Computed values

According to HSE06@PBE, the (010) In₂AlP₃ surface (Imm2) (12.2 Å slab) has a calculated energy band gap of 1.92 eV. At the PBE level, neutral antisite Ta on the Hf sublattice in HfTaC₂ (R3̄m) (simulation box of 28 atoms) shows an average outward relaxation of the first-neighbor shell around the defect of -0.033 Å and a maximum host-atom displacement of 0.034 Å.